Crystal  Space group  System  Functional  Remark  Result
BN  F-43m  Na on B's site, charge +1, 3 unpaired electrons, no free-carrier scattering, 1e20 defects/cm³  r2SCAN + T-matrix and Boltzmann transport  this method missed its lab check on dopants that give free carriers; leaves out scattering by the defect's spin or reorientation  lattice thermal conductivity at 300 K with defect scattering from the mass difference only 599 W/(m·K)
indium gallium zinc oxide  R3m  substitutional nitrogen on the oxygen site, ordered cell, site: O (nearest neighbors 3 Ga, 1 Zn), charge state: -1, defect conc.: 1e20 cm^-3, carrier scattering excluded, directional avg.  PBEsol (partly with r2SCAN force constants) + T-matrix and Boltzmann transport  the same calculation in r2SCAN missed its lab check on dopants that give free carriers; the defect's scattering is probably a little low; the real, disordered material conducts heat much less well  lattice thermal conductivity at 300 K with a boundary scattering length of 20 nm 5.29 W/(m·K); lattice thermal conductivity at 300 K with a boundary scattering length of 100 nm 9.43 W/(m·K); lattice thermal conductivity at 300 K with a boundary scattering length of 1000 nm 16.0 W/(m·K)
3C-silicon carbide  -  substitutional selenium on the carbon site, defects of charge +2, ignoring scattering from mobile carriers  r2SCAN + T-matrix and Boltzmann transport  this method missed its lab check on dopants that give free carriers; the defect's scattering is probably a little low; may not be converged in the phonon mesh; rough, as it's largely extrapolated to long waves  κL at 300 K with 1 × 10²¹ defects/cm³ 84.5 W/(m·K)
gallium arsenide  -  substitutional hydrogen on the arsenic site, charge state +2, off-center H, free-carrier scattering neglected, defect concentration 1×10²⁰ cm⁻³  PBEsol (partly with r2SCAN force constants) + T-matrix and Boltzmann transport  the same calculation in r2SCAN missed its lab check on dopants that give free carriers; rough, as an atom is too loosely held to be harmonic  lattice thermal conductivity at 300 K with defect scattering from the mass difference only 30.3 W/(m·K)